Calculated properties

crystal	symmetry	method	atomic volume [Å^3/atom]
Nb2V3Fe	R-3m	SevenNet-0 (machine-learned potential)	14.6
Ga₂BaB₂Se₇	R32, No. 155	DFT-PBEsol	32.1